Simulation summary

Within transition-state theory on HSE06-D3(BJ)//r²SCAN+rVV10, the reaction [C4H9O3P]H* + Hf(NMe2)4 → [C4H9O3P]Hf(NMe2)3* + HNMe2 (Hf(NMe2)4 = tetrakis(dimethylamido)hafnium) at a full inhibitor layer of butylphosphonic acid (bound by BuPO3H2 + OH* → PC4H10O3* + H2O; 3.4 per nm²) on amorphous MoO3 with 4.1 OH per nm² (a model of molybdenum's native oxide) (1.46 nm² cell, gas at 10 Pa) (remark: not checked against measurements; a chelated product may be lower; an upper limit; its electronic state is in doubt; may be too low, as electrons probably enter the slab's coarsely sampled conduction band; one patch of a glass that a learned potential made; with estimated vibrations) is found to have an E_A (Arrhenius) for volatile product desorption at 250 °C of 0.53 eV and a log10[k_des(product) (s⁻¹)] at 250 °C of 9.8.
Within transition-state theory on rev-vdW-DF2//r²SCAN+rVV10, the reaction Hf(MeCp)2Me2 → C14H19Hf* + H* (by C-H scission; Hf(MeCp)2Me2 = dimethylbis(methylcyclopentadienyl)hafnium) at a full inhibitor layer of butanethiol (bound by BuSH → C4H9S* + ½ H2; 6.1 per nm²) on pristine Cu(111) (supercell area 1.48 nm², p_gas = 10 Pa) (remark: not checked against measurements; a surface atom is drawn up, over an unknown barrier; from a constrained structure, not a true saddle; with estimated vibrations) is found to have an Arrhenius activation energy at 250 °C, relative to the adsorbed state of 3.89 eV, a log10[k(250 °C)/s⁻¹] for the adsorbed precursor state reacting of -23.3 and a log10 of the reaction probability per impingement at T = 250 °C of -38.5.
Within transition-state theory on rev-vdW-DF2//r²SCAN+rVV10, the reaction O-H* + MoCl5 → O-MoCl4* + HCl at a full inhibitor layer of (dimethylamino)dimethyl(3,3,3-trifluoropropyl)silane (bound by SiMe2(C2H4CF3)(NMe2) + H* → SiC5H10F3* + C2H7N; 2.1 per nm²), less one molecule per cell, on OH-terminated amorphous SiO₂ (4.1 OH nm⁻²) (supercell area 1.45 nm², p_gas = 10 Pa) (remark: not checked against measurements; one patch of a glass that a learned potential made; the slab has a lower form; with estimated vibrations) is found to have an Arrhenius activation energy at 400 °C, relative to the adsorbed state of 0.80 eV, a log10[k(400 °C)/s⁻¹] for the adsorbed precursor state reacting of 7.2, a log10 of the reverse rate constant in s⁻¹ at 400 °C of 8.5 and a log10 of the reaction probability per impingement at T = 400 °C of -5.3.
Within transition-state theory on r²SCAN+rVV10, the reaction [C4H9S]* + Hf(NEtMe)4 → NEtMe* + [C4H9S]Hf(NEtMe)3 (Hf(NEtMe)4 = tetrakis(ethylmethylamido)hafnium) at a full inhibitor layer of butanethiol (bound by BuSH → C4H9S* + ½ H2; 6.1 per nm²) on bare W(110) (1.48 nm² cell, gas at 10 Pa) (remark: not checked against measurements; an inhibitor lifts off the surface, over an unknown barrier; from a constrained structure, not a true saddle; with estimated vibrations) is found to have a log10(A / s⁻¹) for the reaction from the adsorbed state at 250 °C of 9.4 and a log10[k(250 °C)/s⁻¹] for the adsorbed precursor state reacting of -80.9.
(1,3-cyclohexadiene)(p-cymene)ruthenium adsorbed on a full inhibitor layer of acetic acid (bound by AcOH → C2H3O2* + ½ H2; 5.6 per nm²), less one molecule per cell, on TiN (100), bare (A = 1.78 nm² per cell) was studied in transition-state theory on optB88-vdW//r²SCAN+rVV10 (remark: not checked against measurements; with estimated vibrations), where its activation energy for molecular desorption from the Arrhenius equation at 250 °C equals 1.15 eV, its base-10 logarithm of the rate constant for desorption of the intact molecule in s⁻¹ at 150 °C equals 5.2, its base-10 logarithm of the rate constant for desorption of the intact molecule in s⁻¹ at 250 °C equals 7.8 and its base-10 logarithm of the rate constant for desorption of the intact molecule in s⁻¹ at 350 °C equals 9.6.
The reaction MoCl5 → MoCl4* + Cl* at a full inhibitor layer of FC6H4NH2 (bound by FC6H4NH2 → C6H5NF* + ½ H2; 2.6 per nm²) on pristine Mo(110) (A = 1.54 nm² per cell) was studied in r²SCAN+rVV10 (remark: not checked against measurements; from a constrained structure, not a true saddle; the inhibitors move aside, over an unknown barrier), where its ΔE‡ relative to the separated reactants equals -2.69 eV.
Ge2H6 adsorbed on hydrogen-terminated silicon (110) surface with one H atom on each topmost Si (supercell area 1.25 nm², p_gas = 10 Pa) was studied in transition-state theory on optB88-vdW//r²SCAN+rVV10 (remark: not checked against measurements), where its common logarithm of the fraction of sites occupied by the intact molecule at equilibrium at 250 °C, disregarding reactions equals -8.7.
Within transition-state theory on rev-vdW-DF2//r²SCAN+rVV10, the reaction [C6H5N]H* + MoO2Cl2 → [C6H5N]MoO2Cl* + HCl at a full inhibitor layer of aniline (bound by aniline → C6H6N* + H*; 1.7 per nm²), less one molecule per cell, on unpassivated a-HfO₂ slab without adsorbates (supercell area 1.19 nm², p_gas = 10 Pa) (remark: not checked against measurements; one patch of a glass that a learned potential made; the reference layer relaxed to a lower form; with estimated vibrations) is found to have a log10 of the reaction probability per impingement at T = 400 °C of 0.0.
The reaction Mo(CO)2(NO)* + H2 → MoH(CO)2(NO)* + H* (with that H on an atom that held the fragment) on amorphous WO3 with 4.1 OH per nm² (a model of tungsten's native oxide), carrying the product of O-H* + Mo(MeCp)(CO)2(NO) → O-Mo(CO)2(NO)* + MeCpH (A = 1.46 nm² per cell) was studied in HSE06-D3(BJ)//r²SCAN+rVV10 (remark: not checked against measurements; a lower path may exist; includes a rearrangement of the surface; one patch of a glass that a learned potential made; the path was followed in a higher electronic state; the precursor's own reaction is doubtful), where its surface reaction barrier starting from the adsorbed state equals 1.60 eV.
Within transition-state theory on r²SCAN+rVV10, the reaction Al(iBu)3 → Al(iBu)2* + iBu* (Al(iBu)3 = triisobutylaluminium) at a full inhibitor layer of butanethiol (bound by BuSH → C4H9S* + ½ H2; 5.7 per nm²), less one molecule per cell, on bare Ru(0001) (1.57 nm² cell, gas at 10 Pa) (remark: not checked against measurements; from a constrained structure, not a true saddle; the final products' energy is unknown; with estimated vibrations) is found to have a log10 of the net rate per site in s⁻¹ at 150 °C, for this reaction in the absence of competing ones of -39.4, a log10 of the net rate per site in s⁻¹ at 250 °C, for this reaction in the absence of competing ones of -32.4 and a log10 of the net rate per site in s⁻¹ at 350 °C, for this reaction in the absence of competing ones of -27.5.
The reaction [C6H12BO2]* + Ru(tmm)(CO)3 → [C6H12BO2]Ru(tmm)(CO)2* + CO (Ru(tmm)(CO)3 = tricarbonyl(trimethylenemethane)ruthenium) at a full inhibitor layer of pinacolborane (bound by HBpin + H* → BC6H12O2* + H2; 1.7 per nm²), less one molecule per cell, on amorphous Si3N4 with 4.3 NH2 and 4.3 NH per nm² (1.16 nm² cell) was studied in optB88-vdW//r²SCAN+rVV10 (remark: not checked against measurements; its edge-sharing tetrahedra may be unusually reactive; one patch of a glass that a learned potential made; the slab has a lower form), where its ΔE‡ relative to the separated reactants equals 1.02 eV, its surface reaction barrier starting from the adsorbed state equals 2.00 eV, its ΔE_rxn (separated reactants → adsorbed products) equals 0.74 eV and its ΔE, separated reactants → separated products equals 0.95 eV.
The initial uptake of tetraisopropoxohafnium with no inhibitor on bare Co(0001) as against amorphous SiO₂ with 4.1 × 10¹⁴ OH/cm² (10 Pa precursor partial pressure) was studied in transition-state theory on rev-vdW-DF2//r²SCAN+rVV10 (no better than guessing on published processes) (remark: this method missed its lab check on sticking probabilities; first steps on ideal surfaces, not a film's selectivity; one patch of a glass that a learned potential made; the slab has a lower form; this approach missed its lab check on selectivity; uptake on Co(0001) may be too high), where its log10(R_Co(0001)/R_SiO₂) for uptake at 150 °C equals 0.0, its log10(R_Co(0001)/R_SiO₂) for uptake at 250 °C equals 0.0 and its log10(R_Co(0001)/R_SiO₂) for uptake at 350 °C equals 0.1.
H2 adsorbed on a-Ta₂O₅/O-Ru(EtCp)* with 4.7 OH nm⁻², formed via O-H* + Ru(EtCp)(dmpd) → O-Ru(EtCp)* + Hdmpd (A = 1.27 nm² per cell) was studied in transition-state theory on rev-vdW-DF2//r²SCAN+rVV10 (remark: not checked against measurements; a bond of the adsorbed molecule is much longer than in the gas; one patch of a glass that a learned potential made; the precursor's own reaction is doubtful; the slab has a lower form), where its activation energy for molecular desorption from the Arrhenius equation at 250 °C equals 0.29 eV, its base-10 logarithm of the rate constant for desorption of the intact molecule in s⁻¹ at 150 °C equals 12.0 and its base-10 logarithm of the rate constant for desorption of the intact molecule in s⁻¹ at 250 °C equals 12.7.
The reaction O-[C10H23Si]* + MoO2Cl2 → O-MoOCl2(O[C10H23Si])* at a full inhibitor layer of (dimethylamino)dimethyl(octyl)silane (bound by SiMe2(nOct)(NMe2) + H* → SiC10H23* + C2H7N; 2.7 per nm²), less one molecule per cell, on OH-terminated amorphous Al₂O₃ (7.2 OH nm⁻²) (A = 1.11 nm² per cell) was studied in r²SCAN+rVV10 (remark: one patch of a glass that a learned potential made; the slab has a lower form), where its shorter active Si-O distance in the transition state equals 1.86 Å, its reacting Si-O distance at the transition state (longer of two) equals 2.02 Å and its reacting Mo-O distance at the transition state equals 2.07 Å.
The reaction Ru(tmm)(CO)3 → C7H5O3Ru* + H* (by C-H scission; Ru(tmm)(CO)3 = tricarbonyl(trimethylenemethane)ruthenium) at a full inhibitor layer of pyridine (bound by pyridine → C5H4N* + ½ H2; 4.2 per nm²), less one molecule per cell, on pristine Pt(111) (supercell area 1.67 nm², p_gas = 10 Pa) was studied in transition-state theory on rev-vdW-DF2//r²SCAN+rVV10 (remark: not checked against measurements; from a constrained structure, not a true saddle; the inhibitors move aside, over an unknown barrier; the rate leaves out the wait in a deeper state, so may be far too fast; the top may be a constrained point on the way into the layer; with estimated vibrations), where its log10 of the net rate per site in s⁻¹ at 150 °C, for this reaction in the absence of competing ones equals -9.7, its log10 of the net rate per site in s⁻¹ at 250 °C, for this reaction in the absence of competing ones equals -8.1 and its log10 of the net rate per site in s⁻¹ at 350 °C, for this reaction in the absence of competing ones equals -7.0.
Within transition-state theory on rev-vdW-DF2//r²SCAN+rVV10, the reaction Si3H8 → SiH2(SiH3)* + SiH3* on bare Si0.5Ge0.5(100), with buckled dimers (p(2×2)) (1.22 nm² cell, gas at 10 Pa) (remark: this method missed its lab check on sticking probabilities; a higher saddle may lie on the way; a lower path may exist; an unconfirmed saddle; one random arrangement of the alloy; with estimated vibrations) is found to have a log10[k(250 °C)/s⁻¹] for the adsorbed precursor state reacting of 8.7.
Tetrakis(dimethylamido)zirconium adsorbed on a full inhibitor layer of butanethiol (bound by BuSH + OH* → C4H9S* + H2O; 3.0 per nm²), less one molecule per cell, on hydroxylated monoclinic ZrO2(-111), with 4.5 bridging OH per nm² (1.33 nm² cell, gas at 10 Pa) was studied in transition-state theory on HSE06-D3(BJ)//r²SCAN+rVV10 (remark: not checked against measurements; it binds more strongly between the inhibitors; with estimated vibrations), where its common logarithm of the fraction of sites occupied by the intact molecule at equilibrium at 250 °C, disregarding reactions equals -6.0.